Formula & Symmetry & Theory & Formation energy [eV per atom] \\
\hline
Zr2NbRu & P4/mmm, no. 123 & r2SCAN meta-GGA & -0.28 \\
PSeCl9 & Ima2 & r²SCAN+rVV10 & -0.70 \\
Y4Bi2AsTe & P2/m, no. 10 & r²SCAN+rVV10 & -1.42 \\
Rb3CeBr6 & P21/c, no. 14 & r²SCAN+U & -2.12 \\